DFT results

Crystal & Symmetry & Method & Remark & Result \\
\hline
K2YHfAu4 & P4/mmm & DFT-PBEsol & - & heat of formation -0.40 eV atom⁻¹ \\
cubic V3Al2Ag3O12 & Ia-3d & r²SCAN+rVV10 & - & compression modulus 128 GPa \\
BiTe2 & R-3m & rev-vdW-DF2 & - & magnetic moment 0.00 μB per atom \\
KAgSe & P63/mmc & r²SCAN+rVV10 & - & heat of formation -0.80 eV atom⁻¹ \\
tetragonal Pd9Co4Fe3V2 (109) surface & P4/mmm & DFT (r2SCAN) & - & work function φ 4.87 eV \\
orthorhombic Ru3Y2Si3 & Pmmn & DFT (r2SCAN) & - & heat of formation -0.79 eV atom⁻¹ \\
rhombohedral SnCaN2 & R-3m & DFT (r2SCAN) & - & magnetic moment 0.00 μB per atom \\
cubic Mg4As2Te (100) surface & Fd-3m & r²SCAN+rVV10 & may be polar & surface energy σ 0.87 J m-2 \\
monoclinic Be8Se9 & C2/c & r²SCAN+rVV10 & - & computed E_gap 1.58 eV \\
orthorhombic CdSrGe & Pnma & r²SCAN+rVV10 & - & heat of formation -0.58 eV atom⁻¹ \\
BSCl & P-3m1 & hybrid DFT (HSE06) & - & computed E_gap 3.52 eV \\
rhombohedral Pb2Zr3C2 (0001) surface & R-3m & DFT (r2SCAN) & on (0001), next to Pb & E_a(H2(g) dissociative adsorption, r2SCAN) 1.32 eV; TS energy for H2 bond scission calculated with the r2SCAN meta-GGA 1.32 eV; r2SCAN dissociative adsorption energy of H2 (adjacent fragments) 0.79 eV \\